When Sn4Pd in Ccce, No. 68 (ε = +3% along [100], all other strain components zero) is calculated with MS1 (remark: doubtful: the cell may not be fully relaxed), the strain energy per atom is 7.294 meV/atom and the uniaxial stress σ (positive in tension) is 2.969 GPa. When CoPd3 in P63/mmc, No. 194 ((0001) biaxial strain, ε = -0.75%) is calculated with DFT (PBEsol), the strain energy per atom is 1.699 meV/atom and the mean in-plane stress σ∥ (positive = tensile) is -2.760 GPa. We ran MACE-MPA-0 (machine-learned potential) on Al2GaP3 in P3m1, No. 156 (+0.8% [0001] uniaxial strain) and found that its strain energy per atom is 0.602 meV/atom and its uniaxial stress σ (positive in tension) is 1.160 GPa. We ran PET-OMat-S (machine-learned potential) on Al8PAs5Sb2 in R3m, No. 160 ((11-20)-plane biaxial strain: +1%, cell clamped out of plane) and found that its strain energy per atom is 2.325 meV/atom and its mean in-plane stress σ∥ (positive = tensile) is 1.477 GPa. We ran PET-OMat-S (machine-learned potential) on TaNbPd in P4/nmm (-4.5% biaxial strain in the (001) plane) and found that its strain energy per atom is 57.90 meV/atom and its mean in-plane stress σ∥ (positive = tensile) is -11.13 GPa. When Ag6Ge2O7 in P21, No. 4 (+1% [001] uniaxial strain) is calculated with DFT (PBEsol), the strain energy per atom is 0.091 meV/atom and the uniaxial stress σ (positive in tension) is 0.181 GPa. We ran DFT (LDA) on MnLaGe in P4/nmm, No. 129 (+1% [001] uniaxial strain) and found that its strain energy per atom is 0.262 meV/atom and its uniaxial stress σ (positive in tension) is 0.410 GPa. We ran r2SCAN+SOC on Cs2UO2Cl4 in C2/m (+3% biaxial strain in the (010) plane) and found that its strain energy per atom is 4.185 meV/atom and its mean in-plane stress σ∥ (positive = tensile) is 0.723 GPa. We ran PET-MAD-S 1.6 (machine-learned potential) on InSc2S in R-3m, No. 166 (+3% [1-100] uniaxial strain) and found that its strain energy per atom is 5.358 meV/atom and its uniaxial stress σ (positive in tension) is 2.593 GPa. When CuFe2Zr3 in Cmmm, No. 65 ((001) biaxial strain, ε = +1%) is calculated with EAM (force field), the strain energy per atom is 1.235 meV/atom and the mean in-plane stress σ∥ (positive = tensile) is 1.230 GPa. We ran DFT (r2SCAN) on MoSiGe in P3212, No. 153 ((11-20) biaxial strain, ε = -0.75%) and found that its strain energy per atom is 2.468 meV/atom and its mean in-plane stress σ∥ (positive = tensile) is -3.610 GPa. We ran GFN1-xTB (tight binding) on W7Nb in P4/mmm, No. 123 (+2.4% [110] uniaxial strain) and found that its strain energy per atom is 8.435 meV/atom and its uniaxial stress σ (positive in tension) is 6.500 GPa. When NiPd6Co2 in Fmmm, No. 69 ((001) biaxial strain, ε = -1.5%) is calculated with MACE-MPA-0 (machine-learned potential), the strain energy per atom is 4.452 meV/atom and the mean in-plane stress σ∥ (positive = tensile) is -3.520 GPa. When Sn4CoRuCa2 in Amm2, No. 38 ((001) biaxial strain, ε = +1.5%) is calculated with hybrid DFT (HSE06), the strain energy per atom is 5.054 meV/atom and the mean in-plane stress σ∥ (positive = tensile) is 2.513 GPa. When InCd3 in Pm-3m, No. 221 ((001) biaxial strain, ε = +1.6%) is calculated with DFT (PBEsol) (remark: doubtful), the strain energy per atom is 1.977 meV/atom. We ran PET-OMat-S (machine-learned potential) on GaCoRuTa in F-43m, No. 216 ((111) biaxial strain, ε = -1%) and found that its strain energy per atom is 3.245 meV/atom and its mean in-plane stress σ∥ (positive = tensile) is -3.762 GPa. We ran SevenNet-l3i5 (machine-learned potential) on VW3 in Immm (-1.6% biaxial strain in the (010) plane) and found that its strain energy per atom is 8.316 meV/atom and its mean in-plane stress σ∥ (positive = tensile) is -5.472 GPa. We ran DFT (r2SCAN) on Hg2Cd3S3Te2 in I-4m2, No. 119 (+2.4% [001] uniaxial strain) and found that its strain energy per atom is 1.143 meV/atom and its uniaxial stress σ (positive in tension) is 0.575 GPa. When Cu2Pd4YSi in R-3m, No. 166 ((0001) biaxial strain, ε = -0.75%) is calculated with PET-OMat-S (machine-learned potential), the strain energy per atom is 1.037 meV/atom and the mean in-plane stress σ∥ (positive = tensile) is -1.407 GPa. When rutile vanadium(IV) oxide (applied [001]–[100] shear of +4.5%) is calculated with SevenNet-l3i5 (machine-learned potential), the strain energy per atom is 5.323 meV/atom and the shear stress component is 3.670 GPa. We ran PET-OMat-S (machine-learned potential) on Cd2InVAs4 in I-4 (+1.5% biaxial strain in the (001) plane, other dimensions held) and found that its strain energy per atom is 4.096 meV/atom and its mean in-plane stress σ∥ (positive = tensile) is 1.523 GPa. We ran rev-vdW-DF2 on GaIn3Te2Se2 in R3m, No. 160 ((0001) biaxial strain, ε = -2.4%) and found that its strain energy per atom is 7.975 meV/atom and its mean in-plane stress σ∥ (positive = tensile) is -1.708 GPa. When V5B6 in Cmmm, No. 65 ((001) biaxial strain, ε = +2.4%) is calculated with PET-OMAD-S (machine-learned potential), the strain energy per atom is 18.08 meV/atom and the mean in-plane stress σ∥ (positive = tensile) is 13.70 GPa. When lanthanum monosilicate in C2/c, No. 15 ((001) biaxial strain, ε = -3%) is calculated with DFT (PBEsol), the strain energy per atom is 11.25 meV/atom and the mean in-plane stress σ∥ (positive = tensile) is -3.431 GPa. When NiPtCo4Fe4 in Amm2, No. 38 (ε = -4.5% along [001], all other strain components zero) is calculated with SevenNet-l3i5 (machine-learned potential), the strain energy per atom is 23.60 meV/atom and the uniaxial stress σ (positive in tension) is -15.40 GPa. We ran DFT (r2SCAN) on 4H-germanium (+1% [0001] uniaxial strain) and found that its strain energy per atom is 0.989 meV/atom and its uniaxial stress σ (positive in tension) is 1.581 GPa. We ran MACE-MPA-0 (machine-learned potential) on CoCr8 in I4/mmm, No. 139 ((001) biaxial strain, ε = +1.5%) and found that its strain energy per atom is 6.324 meV/atom and its mean in-plane stress σ∥ (positive = tensile) is 5.771 GPa. When ZnFe2RuC in P4/mmm, No. 123 (ε = +3.6% along [001], all other strain components zero) is calculated with MACE-MPA-0 (machine-learned potential), the strain energy per atom is 16.79 meV/atom and the uniaxial stress σ (positive in tension) is 12.26 GPa. When RhRbCs2O6 in Fm-3m, No. 225 ((001)-plane biaxial strain: +2%, cell clamped out of plane) is calculated with DFT (PBEsol), the strain energy per atom is 4.183 meV/atom and the mean in-plane stress σ∥ (positive = tensile) is 1.715 GPa. When ZrBa6O8 in Fm-3m, No. 225 (applied [110]–[001] shear of +2.25%) is calculated with rigid-ion Morse (force field), the strain energy per atom is 0.843 meV/atom and the shear stress component is 0.570 GPa. When TlSe-type GaInSe2 (+0.8% [110] uniaxial strain) is calculated with DFT (PBEsol), the strain energy per atom is 0.184 meV/atom and the uniaxial stress σ (positive in tension) is 0.299 GPa. When GaPtLaN in P4/nmm, No. 129 (+1.2% [100] uniaxial strain) is calculated with PET-OMat-S (machine-learned potential), the strain energy per atom is 0.630 meV/atom and the uniaxial stress σ (positive in tension) is 0.901 GPa.